Computed values

Formula; System; Functional; Remark; Total IR intensity of their stretching modes after the reaction step (electric field normal to the surface) [km/mol]
Si(001)-(2×1) surface terminated with hydrogen except at the reaction site; cell's unreacted Si-H bonds (14, held in place) around the step GeH3* → GeH* + H2(g) (at the two atoms of one dimer (Ge-GeH3 and Ge-H)), simulation cell of 2.4 nm²; PBEsol Born charges; "not checked against measurements; the product may have lower forms; rough, from few k-points"; 167